Calculated properties

- Ag2Ba3Zn (Pnma, orthorhombic): r2SCAN meta-GGA calculated band gap 0.0 eV
- La3Ni3Bi4 (I-43d): HSE06 hybrid DFT calculated band gap 0.0 eV
- Mg3OsO6 (R-3): HSE06 hybrid DFT calculated band gap 0.0 eV
- Y2ScTe4 (C2/m): HSE06 hybrid DFT calculated band gap 0.1 eV
- BaEu2O5Pt (P-4b2, tetragonal): HSE06 hybrid DFT calculated band gap 1.6 eV
- RhRu2Sc3Sn3 (P-62m, hexagonal): r2SCAN meta-GGA calculated band gap 0.0 eV
- CrFe3 (Fm-3m): HSE06 hybrid DFT calculated band gap 0.0 eV
- Cl6CsW (C2/c, monoclinic): r2SCAN+U+rVV10 calculated band gap 1.3 eV